DFT results

Q: What does r²SCAN give for NiAs-type PtSn (P6_3/mmc)?
A: The width of the hyperbolic energy window is 0.37 eV, the chroma C* is 3, the L* value is 80, the red–green coordinate a* is 3, the CIE b* is -1 and the lowest plasma energy E_p over electric-field directions is 5.89 eV.

Q: What does r²SCAN give for beta-NiH?
A: The intrinsic resistivity at 300 K is 5 μΩ·cm.

Q: What does HSE give for PbWO3(TeO3) (Cm)?
A: The calculated smallest direct gap is 3.88 eV.

Q: What does r2SCAN, at 300 K with vibrations give for Al4Si7P5 (P-4m2)?
A: The r2SCAN volume at 300 K including vibrational effects is 20.25 Å3/atom.

Q: What does r2SCAN+rVV10 give for Bi2O2ICl (P4mm)?
A: The ΔE_f is -1.3 eV per atom.

Task: estimate the r2SCAN+rVV10 result for Ti5SiSb2 (I4/mcm).
Answer: ħω_p (max) 3.27 eV and ratio of the highest to the intermediate plasma energy ħω_p 1.7

Task: estimate the r2SCAN+rVV10 result for Ag2CuAuI4 (I-4).
Answer: density ρ 6.38 g cm⁻³, decomposition energy (negative if stable) 85 meV per atom and cohesive energy per atom 2.63 eV per atom

Task: estimate the r²SCAN result for KCuSe (P6_3/mmc).
Answer: Fröhlich polaron coupling constant α_e of conduction-band electrons 0.50, Fröhlich polaron binding energy for electrons 11.3 meV, dimensionless Fröhlich parameter α (holes) 0.98, large-polaron binding energy E_p (holes) 22.1 meV, average LO phonon energy 22 meV and electronic dielectric constant used for the polaron calculation 6.56

Task: estimate the r²SCAN result for MgRuB2 (Pnma).
Answer: density ρ 5.61 g cm⁻³, decomposition energy (negative if stable) 69 meV per atom, cohesive energy per atom 5.33 eV per atom and D(E_F) 0.23 per eV per atom

Q: What does r²SCAN give for BaCu3Te3 (P6_3/m)?
A: The atomic volume is 24 Å3/atom.

Task: estimate the PET-MAD, anharmonic (SCPH), static frequency at 300 K, on a structure that the potential relaxed and DFT didn't result for Mg3SiTe (R3m) (temperature: 300).
Answer: static frequency of the lowest Γ-point optical phonon at 300 K from SCPH with a machine-learned potential 72 cm^-1

Measurements on BiOI (P4/nmm) find a band gap of 1.74 eV (matlockite, indirect).
Task: estimate the HSE result for tetragonal BiOI.
Answer: calculated VBM–CBM gap 2.3 eV